First-principles data

elemental silicon, Fe on a lattice site (Fe_Si), charge 0, spin 2, about Cs symmetry, nucleus: Si with 3 Si at 2.33 to 2.37 Å and 1 Fe at 2.39 Å, 2.39 Å from the atom with the most spin, mean of 2 alike
functional: HSE06
remark: the isotropic part lacks core polarization
²⁹Si A-tensor principal component of least magnitude: -2.43 MHz
²⁹Si principal hyperfine coupling constant (intermediate in magnitude): -3.10 MHz
²⁹Si principal hyperfine coupling constant of largest magnitude: -9.64 MHz